{"formula": "BaCrCl4", "sg": "No. 140", "xc": "r2SCAN+U", "ρ [g/cc]": 3.19, "energy above the convex hull of competing phases [meV atom⁻¹]": 30}
{"formula": "NaWF7", "sg": "R3", "xc": "r²SCAN", "ρ [g/cc]": 4.25, "cohesive energy [eV/atom]": 4.63}
{"formula": "Sc3HfP", "sg": "No. 57", "xc": "r²SCAN", "ρ [g/cc]": 5.38, "energy above the convex hull of competing phases [meV atom⁻¹]": 122, "cohesive energy [eV/atom]": 4.96, "density of states at the Fermi level [per eV per atom]": 0.93}
{"formula": "MnS3", "sg": "No. 58", "xc": "PBE", "ρ [g/cc]": 3.75, "energy above the convex hull of competing phases [meV atom⁻¹]": 81, "cohesive energy [eV/atom]": 3.62, "density of states at the Fermi level [per eV per atom]": 0.21}
{"formula": "Mg(OH)2", "sg": "No. 36", "xc": "r2SCAN+rVV10", "ρ [g/cc]": 2.53, "energy above the convex hull of competing phases [meV atom⁻¹]": 37, "cohesive energy [eV/atom]": 4.31, "experiment": "Mg(OH)2 (P-3m1): cohesive energy = 2007 kJ/mol (standard enthalpy of atomisation); Mg(OH)2 (brucite, P-3m1): density = 2.4 g/cm³ (synthetic)"}
{"formula": "Cs3NiCl5", "sg": "No. 63", "xc": "r2SCAN+U", "ρ [g/cc]": 3.68, "energy above the convex hull of competing phases [meV atom⁻¹]": 49}
{"formula": "Ca2ThSe6", "sg": "No. 141", "case": "nonmagnetic calculation", "xc": "r2SCAN+rVV10", "ρ [g/cc]": 5.53, "cohesive energy [eV/atom]": 4.56, "density of states at the Fermi level [per eV per atom]": 0.361}
{"formula": "botallackite (Cu2(OH)3Cl)", "xc": "r2SCAN+rVV10", "ρ [g/cc]": 3.69, "energy above the convex hull of competing phases [meV atom⁻¹]": 6, "cohesive energy [eV/atom]": 3.74, "experiment": "density = 3.598 g/cm³ (botallackite, from X-ray cell)"}
{"formula": "TlAg5Te3", "sg": "No. 11", "xc": "PBE", "ρ [g/cc]": 8.20, "energy above the convex hull of competing phases [meV atom⁻¹]": 27, "cohesive energy [eV/atom]": 2.53, "density of states at the Fermi level [per eV per atom]": 0.02}
{"formula": "BaReO4Br", "sg": "No. 31", "xc": "r²SCAN", "ρ [g/cc]": 5.65, "energy above the convex hull of competing phases [meV atom⁻¹]": -23, "cohesive energy [eV/atom]": 5.48}
{"formula": "CuAu7", "sg": "No. 146", "xc": "r²SCAN", "ρ [g/cc]": 17.42, "energy above the convex hull of competing phases [meV atom⁻¹]": 52, "density of states at the Fermi level [per eV per atom]": 0.33}
{"formula": "AgMgPt2O6", "sg": "No. 65", "xc": "r²SCAN", "ρ [g/cc]": 8.92, "energy above the convex hull of competing phases [meV atom⁻¹]": 40, "cohesive energy [eV/atom]": 4.29}
{"formula": "FeCoAs", "sg": "No. 62", "xc": "PBE", "ρ [g/cc]": 8.50, "cohesive energy [eV/atom]": 4.43, "density of states at the Fermi level [per eV per atom]": 0.39}
{"formula": "FeAs4", "sg": "C2/m", "xc": "r²SCAN", "ρ [g/cc]": 6.52, "energy above the convex hull of competing phases [meV atom⁻¹]": 12, "cohesive energy [eV/atom]": 3.30}
{"formula": "KBaBiHfO6", "sg": "No. 216", "xc": "r²SCAN", "ρ [g/cc]": 7.57, "energy above the convex hull of competing phases [meV atom⁻¹]": -1, "cohesive energy [eV/atom]": 5.33}
{"formula": "Cs4LaTaP4", "sg": "I222", "xc": "r²SCAN", "ρ [g/cc]": 4.04, "energy above the convex hull of competing phases [meV atom⁻¹]": 66, "cohesive energy [eV/atom]": 3.61}
{"formula": "PbGeF6", "sg": "No. 2", "xc": "r²SCAN", "ρ [g/cc]": 6.41, "cohesive energy [eV/atom]": 4.18}
{"formula": "Tl2SnS3", "sg": "No. 63", "xc": "PBE", "ρ [g/cc]": 5.83, "energy above the convex hull of competing phases [meV atom⁻¹]": 8, "cohesive energy [eV/atom]": 3.13, "experiment": "Tl2SnS3 (monoclinic, C2/m): density = 6.3 g/cm³ (calculated from lattice parameters, X-ray density)"}
{"formula": "AlB2-type BaGa2", "xc": "PBE", "ρ [g/cc]": 5.20, "energy above the convex hull of competing phases [meV atom⁻¹]": -35, "cohesive energy [eV/atom]": 2.86, "density of states at the Fermi level [per eV per atom]": 0.71}
{"formula": "TeO2", "sg": "No. 92", "xc": "r²SCAN", "ρ [g/cc]": 5.04, "energy above the convex hull of competing phases [meV atom⁻¹]": 82, "cohesive energy [eV/atom]": 3.62, "experiment": "TeO2 (paratellurite, P41212): density = 6.017 g/cm³ (calculated from X-ray cell)"}
{"formula": "PbSO4", "sg": "Cmcm", "xc": "PBE", "ρ [g/cc]": 5.28, "energy above the convex hull of competing phases [meV atom⁻¹]": -130, "cohesive energy [eV/atom]": 4.53, "experiment": "PbSO4 (Pnma): cohesive energy = 2390.4 kJ/mol (298 K); PbSO4 (anglesite, Pnma): density = 6.2 g/cm³ (given as specific gravity)"}
{"formula": "Fe3Ni3Ge2", "sg": "No. 160", "xc": "r²SCAN", "ρ [g/cc]": 8.67, "energy above the convex hull of competing phases [meV atom⁻¹]": 42, "cohesive energy [eV/atom]": 4.60, "density of states at the Fermi level [per eV per atom]": 0.44}
{"formula": "Cs2NaVF6", "sg": "No. 166", "xc": "r2SCAN+U", "ρ [g/cc]": 4.38, "energy above the convex hull of competing phases [meV atom⁻¹]": -28}
{"formula": "LuSeCl", "sg": "Pmmn", "xc": "r2SCAN+rVV10", "ρ [g/cc]": 5.94, "energy above the convex hull of competing phases [meV atom⁻¹]": 7, "cohesive energy [eV/atom]": 5.19}
{"formula": "B12O17Cl2", "sg": "No. 5", "xc": "r2SCAN+rVV10", "ρ [g/cc]": 2.29, "cohesive energy [eV/atom]": 6.51}
{"formula": "TiIrP", "sg": "F-43m", "xc": "r²SCAN", "ρ [g/cc]": 9.37, "energy above the convex hull of competing phases [meV atom⁻¹]": 71, "cohesive energy [eV/atom]": 6.13}
{"formula": "SeBr4", "sg": "No. 217", "xc": "r2SCAN+D4", "ρ [g/cc]": 4.15, "energy above the convex hull of competing phases [meV atom⁻¹]": -84, "experiment": "SeBr4 (phase not stated): density = 3.97 g/cm³"}
{"formula": "Ta2Nb3Si2B", "sg": "No. 46", "xc": "PBE", "ρ [g/cc]": 9.68, "energy above the convex hull of competing phases [meV atom⁻¹]": 20, "cohesive energy [eV/atom]": 7.24, "density of states at the Fermi level [per eV per atom]": 0.21}
{"formula": "Ir3Se3BrCl2", "sg": "No. 2", "xc": "r2SCAN+rVV10", "ρ [g/cc]": 8.26, "cohesive energy [eV/atom]": 4.34}
{"formula": "CrAt3", "sg": "No. 148", "xc": "r2SCAN+rVV10", "ρ [g/cc]": 7.63, "energy above the convex hull of competing phases [meV atom⁻¹]": -142}
{"formula": "WPN3", "sg": "No. 189", "xc": "r²SCAN", "ρ [g/cc]": 8.39, "energy above the convex hull of competing phases [meV atom⁻¹]": 108, "cohesive energy [eV/atom]": 5.54, "density of states at the Fermi level [per eV per atom]": 0.21}
{"formula": "PbTa2O6", "sg": "No. 160", "xc": "r²SCAN", "ρ [g/cc]": 8.82, "cohesive energy [eV/atom]": 6.68}